Compound; Symmetry; Method; Atomic volume [Å³/atom]
cubic BaCaFeNbO6; F-43m, cubic; DFT (PBE); 13.0